germanium-I by PET-MAD-S 1.6 (machine-learned potential) → shear modulus (Hill average) 35.91 GPa, Young's modulus (Hill average) 89.76 GPa, elastic constant C11 95.20 GPa, elastic constant C12 42.15 GPa, elastic constant C44 43.98 GPa, Poisson's ratio (Hill average) 0.250 [experiment: shear modulus 54.8 GPa, Young's modulus 130 GPa, C11 128.5 GPa (300 K), C12 48 GPa (diamond), C44 67 GPa (diamond, single crystal), Poisson's ratio 0.27 (diamond, 300 K)]